Calculated properties

[r²SCAN with semicore states] amorphous indium zinc oxide with an atomic In:Zn ratio of 1:5, O atom (bonded to 1 In and 2 Zn at 1.90 to 2.09 Å), defect-free, quenched sample 3 (remark: such values missed their lab check; a learned potential made the glass): nuclear quadrupole coupling constant C_Q of ¹⁷O = 2.54 MHz
[PBEsol on HSE06 geometries] hafnon (HfSiO4), Ti_Hf–F_O center, charge -1, spin 1, about Cs symmetry, nucleus: Ti with 7 O at 2.11 to 2.36 Å, part of the defect and with the most spin (remark: transition-metal guests' couplings missed their lab check; much of the isotropic part may be the PAW potential's error; the orbital term is left out, and may be large): isotropic hyperfine parameter a for ⁴⁷Ti = 31.9 MHz
[HSE06 on r²SCAN geometries] amorphous Ga-Zn oxide (Ga:Zn = 2:1), Zn atom (bonded to 4 O; 3.84 Å from the defect) at an O vacancy holding one H (charge +1; as H on metal; the missing O was bonded to 2 Ga and 1 Zn; nearest metals Ga at 1.8 Å, Zn at 2.1 Å, Ga at 2.7 Å, Ga at 3.6 Å and Ga at 3.6 Å) (remark: such values missed their lab check; a learned potential made the glass): ⁶⁷Zn NMR quadrupolar coupling parameter C_Q = 28.2 MHz
[DFT (LDA)] polar Pca2₁ phase of HfO2 with 6.25 cat.% Al and 3.12 cat.% Mo, stress-free, one quasi-random Hf29Al2MoO64 cell, uniform polarization reversal with oxygen crossing the cation planes, through Pbcm (remark: the same calculation in r2SCAN+rVV10 missed its lab check; real films switch at far lower fields): intrinsic coercive field for forward switching, from the steepest slope of the energy path = 16.8 MV/cm, theoretical intrinsic coercivity from the steepest slope of the polarization-reversal path, backward = 15.2 MV/cm
[optB86b-vdW on r²SCAN geometries] hexagonal VN [P-6m2], Zn_N (remark: not checked against measurements; a structure wasn't relaxed in its final electronic state): heat of solution of zinc (references: bulk Zn, N2) = 9.27 eV
[r²SCAN with a full core hole] amorphous indium zinc oxide with an atomic In:Zn ratio of 5:1, O atom (neighbours In at 2.12 Å (which has 5 O), In at 2.17 Å (5 O), In at 2.22 Å (6 O)), defect-free, quenched sample 6, 1 eV broadening, energy scale calibrated to ZnO's measured peak (remark: such values missed their lab check; a learned potential made the glass): rising-edge energy at 0.25 Mb in the O K-edge absorption spectrum = 531.33 eV, center of mass of the O K-edge XAS spectrum between 528 and 548 eV = 537.84 eV, location of the 1st of 2 maxima in the O K-edge absorption cross-section = 533.1 eV, O K-edge absorption peak energy (2nd of 2 peaks) = 539.1 eV
[RPBE] Rh/Fe(100) (single adatom) (remark: the same calculation in r2SCAN+rVV10 missed its lab check on metal adatoms): adsorption energy relative to the free atom (negative = bound) = -5.255 eV
[TASK] near-interface V_Al, SiO2 on the polar faces of Al0.25Ga0.75N, 5.8 Å into the Al0.25Ga0.75N from interface 1, the metal face, (0001), of Al0.25Ga0.75N against SiO2, at a site bonded to 4 N (remark: one site in one model; not converged with the cell's size; an unsure charge correction; the same calculation in HSE06 missed its lab check): effective Hubbard correlation energy U of the defect at charge -2 = 0.66 eV
[a mean-field microkinetic model on RPBE//rev-vdW-DF2 (worse than guessing on published processes)] thermal ALD of W on W(110) using WOF4 and Al(CH3)3, doses: 10 Pa for 2 s then 100 Pa for 10 s, with 5 s purges (remark: this model missed its lab check; saturation is unsure, as dense layers rebuild the surface; no growth of W, with solid C favoured; that may be false, as this functional puts deposition too far uphill): net number of W atoms deposited per unit area per cycle at 100 °C = 0.00 atoms/nm², net number of W atoms deposited per unit area per cycle at 200 °C = 0.00 atoms/nm², net number of W atoms deposited per unit area per cycle at 300 °C = 0.00 atoms/nm², net number of W atoms deposited per unit area per cycle at 400 °C = 0.00 atoms/nm²
[rev-vdW-DF2] hydroxylated wurtzite ZnO(0001), with 5.6 bridging OH per nm², ordered monolayer of the aminosilane C8H21NSi (O-H* + R-SiMe2(NMe2) → O-SiMe2R* + HNMe2, R = butyl), 2.22 molecules per nm², 2 per cell (remark: this kind of calculation missed its lab check; the polar slab has an unscreened field; such changes were mostly too negative): coating-induced work function change Δφ from the vacuum level shift under flat-band conditions = 0.67 eV
[transition-state theory on r²SCAN+rVV10] hydroxylated α-cristobalite SiO2(101) with 4.9 single silanols per nm², reaction O-H* + O-WF5* → (O)2WF4* + HF (later ligand exchange; following O-H* + WF6 → O-WF5* + HF; the grafted W is bonded to one O of the surface), 1.63 nm² cell (remark: this method missed its lab check on barriers): log10 of the rate coefficient for crossing the barrier, in s⁻¹, at 100 °C = -4.6, log10 of the rate coefficient for crossing the barrier, in s⁻¹, at 200 °C = -1.2, log10 of the rate coefficient for crossing the barrier, in s⁻¹, at 300 °C = 1.0, log10 of the rate coefficient for crossing the barrier, in s⁻¹, at 400 °C = 2.5
[PBE0-D3(BJ)//ωB97X-D3(BJ)] gas-phase ion-pair formation e⁻ + WCl5(OSiMe3) → WCl5⁻ + OSiMe3⁺ (rearranged) + e⁻ (remark: not checked against measurements): thermodynamic threshold energy at 0 K = 6.24 eV
[optB88-vdW//rev-vdW-DF2] SiCl4* → SiCl3* + Cl* on Br-precovered, Si-terminated tetragonal MoSi2(112) (6.5 Br/nm²), 1.24 nm² cell (remark: the same calculation in rev-vdW-DF2 missed its lab check on clean surfaces' barriers; the layer has a lower arrangement that the search missed; the surface itself rearranges; the layer rearranges into a higher form than its reference, and a lower one may exist): apparent activation barrier, referenced to the gas-phase reactant = 1.28 eV
[HSE06-D3(BJ)//r²SCAN+rVV10] fluorinated anatase TiO2 (101) slab with 10.3 F atoms per square nanometre, ligand transfer F* + AlCl(CH3)2 → CH3* + AlFCl(CH3), which hands CH3 to a top Ti atom (originally bonded to 4 O and 2 F), 1.16 nm² cell (remark: not checked against measurements; its electronic state is in doubt; the path was followed in a higher electronic state): ΔE_ads before reaction (negative if bound) = -0.71 eV
[r²SCAN ΔSCF on HSE06 geometries] amorphous Al2O3 on (-201) β-Ga2O3, O atom (bonded to 2 Al at 1.80 to 1.83 Å and 1 Ga at 1.95 Å; 2.6 Å from the defect's centre; 1.2 Å into the amorphous Al2O3 from the interface) at an O vacancy (charge 0; 0.8 Å into the β-Ga2O3 from the interface) in a stack (remark: atoms' shifts narrowly missed their lab check; one small model of the interface; the glass has partly ordered; includes this model's interface dipole): O 1s core-level shift relative to the mean line in defect-free β-Ga2O3 = 1.01 eV
[PBEsol ΔSCF on r²SCAN+rVV10 geometries] clean bixbyite In2O3(111) surface, N atom (bonded to 2 C and Hf, and to In of the surface; one of 2 alike) of intact adsorbed HfCp(NMe2)3, coverage 0.56 per nm² (remark: not checked against measurements; at best metastable, as a reacted form is lower): N 1s CLS referenced to N bonded to 2 C and Hf in free CpHf(NMe2)3, average of 3 like atoms = 0.82 eV
[DFT (r2SCAN)] amorphous indium gallium oxide with an atomic In:Ga ratio of 1:5, O atom (bonded to 3 Ga; 2.94 Å from the defect) at an O vacancy holding one H (charge +1; as H on metal; the missing O was bonded to 3 Ga; nearest metals Ga at 1.9 Å, Ga at 2.2 Å, Ga at 2.5 Å, Ga at 3.4 Å and Ga at 3.4 Å) (remark: such values missed their lab check; a learned potential made the glass; includes a lasting rearrangement of the glass): nuclear quadrupole coupling constant C_Q of ¹⁷O = -4.89 MHz, asymmetry parameter η of the electric field gradient tensor = 0.88
[DFT (PBEsol)] hydroxylated α-Al2O3(0001), with 15.3 bridging OH per nm², band of the O-H stretch of OH bonded to two Al (the higher in wavenumber of 2 such; 2 modes per cell) at the reacting site before the step O-H* + Ru(EtCp)2 → O-Ru(EtCp)* + EtCpH, 1.4 nm² cell: ⟨d⟩ of the stretching bonds = 0.968 Å
[DFT (r2SCAN)] an N vacancy with added H near the interface of SiO2 on the polar faces of GaN, 5.9 Å into the GaN from interface 2, the N face, (000-1), of GaN against SiO2 (remark: one site in one model; the passivant doesn't stay bonded at the defect; not checked against measurements): EB for H relative to H_i 4.8 Å into GaN (EF at GaN VBM, EB > 0 bound) = 0.83 eV, energy gained by moving H from an interstitial site 4.8 Å into GaN to the bound site, EF at the gap centre of GaN = 0.83 eV
[RPBE on r²SCAN geometries] cubic Nb [Im-3m], Ag_Nb (remark: not checked against measurements): E_sol(Ag) vs. bulk Ag = 0.53 eV
[DFT (r2SCAN)] amorphous In-Ga-Zn oxide (In:Ga:Zn = 1:3:2), O atom (bonded to 1 In, 1 Ga and 1 Zn; 3.41 Å from the defect) at interstitial H (charge +1; as a hydroxyl; nearest metals Ga at 2.5 Å, Ga at 2.5 Å, Ga at 3.3 Å, Zn at 3.4 Å and Ga at 3.5 Å) (remark: not checked against measurements; a learned potential made the glass; without the cell's charged background, about 0.2 eV higher per unit of positive charge; with the core hole its sign may differ): ΔEB(O 1s, initial state) with respect to the pristine-film O average = 0.31 eV, defect-induced initial-state shift in the O 1s binding energy of the same atom = 0.06 eV
[DFT (r2SCAN)] non-crystalline In–Ga–Zn oxide with [In]:[Ga]:[Zn] = 3:2:1, In atom (bonded to 5 O; 2.64 Å from the defect) at an O vacancy (charge +2; the missing O was bonded to 4 In; nearest metals In at 2.4 Å, In at 2.4 Å, In at 2.6 Å, In at 2.7 Å and Ga at 3.3 Å) (remark: not checked against measurements; a learned potential made the glass; includes a lasting rearrangement of the glass; without the cell's charged background, about 0.2 eV higher per unit of positive charge; with the core hole its sign may differ): ΔEB(In 1s, initial state) with respect to the pristine-film In average = -0.04 eV, defect-induced initial-state shift in the In 1s binding energy of the same atom = 0.10 eV
[optB88-vdW//rev-vdW-DF2] reaction Pt(CH3)3(Cp)* → Pt(CH3)3* + (Cp)* on Pt(111) (remark: this method puts whole depositions too far uphill): ΔE_rxn (species adsorbed separately) = -2.38 eV
[a collision-limit estimate on CCSD(T)//PBE0-D3(BJ)] the gas-phase reaction Os(CO)4 → Os(CO)3 + CO (remark: not checked against measurements): log10 k∞ (s⁻¹), upper bound, 200 °C = -3.0, log10 k∞ (s⁻¹), upper bound, 300 °C = 0.7, log10 k∞ (s⁻¹), upper bound, 400 °C = 3.4